DFT results

MACE-MPA-0 (machine-learned potential) run on FeCo3Ni4 [Immm, no. 71], +1.6% (100) biaxial strain, out-of-plane dimension fixed finished: strain energy Es = 7.136 meV/atom, ⟨σ∥⟩ (tension positive) = 6.174 GPa
DFT (r2SCAN) run on K5AgO2Se [P4/mmm, no. 123], uniaxial ε_[001] = +2%, ε⊥ = 0 finished: strain energy Es = 2.106 meV/atom, uniaxial stress (tension positive) = 1.133 GPa